Computed values

At the GGA-PBE level, cation-ordered wurtzite N4WZn3 (remark: doubtful: it includes the strain energy of another functional's geometry) shows an enthalpy of formation of -0.2 eV per atom.